First-principles data

| Formula | Space group | System | Method | Remark | Substitution energy [eV] |
|---|---|---|---|---|---|
| HfZrSnSe6 | P3m1 | Te substituting for Se (site 6 of 6), 1 in 24 | PBE | doubtful: it includes the strain energy of another functional's geometry | 0.82 |
| Ti6CN5 | P2/m | Mo substituting for Ti (site 2 of 4), 1 in 12 | PBEsol | doubtful: it includes the strain energy of another functional's geometry | 2.95 |
| omeiite (OsAs2) | Pnnm | C substituting for As, 1 in 16 | r2SCAN | - | 4.02 |
| ordered Hf0.5Zr0.5Se1.5Te0.5 | Pm, no. 6 | Nb at the Zr position (NbZr), on 1 of 4 sublattice sites | PBE+D3(BJ) | - | 1.95 |
| AuCu3Sn4 | C2/m | Cd substituting for Au, 1 in 4 | PET-OMat-S (machine-learned potential) | - | 0.97 |
| InGa2Al3As6 | Pm | Zn substituting for Ga (site 1 of 2), 1 in 4 | vdW-DF-cx | doubtful: it includes the strain energy of another functional's geometry | 0.95 |
| YPdAl | P31m, no. 157 | Li at the Pd position (LiPd) (9-fold site), on 1 of 9 sublattice sites | PBE | doubtful: it includes the strain energy of another functional's geometry | 2.05 |
| Sn2GeSi | R3m | Sb substituting for Sn (next to 1 Si and 3 Sn), 1 in 14 | PBE | - | 0.10 |